Simulation summary

compound; space group; theory; remark; energy of mixing ΔE_mix (reference states: SnSi3Ge4 and SnSi3C4, both in space group Cm) [meV atom⁻¹]
SnSi3GeC3; Cm; PET-MAD-S 1.6 (machine-learned potential); doubtful: the cell and its end members may not have kept one structure; -234.7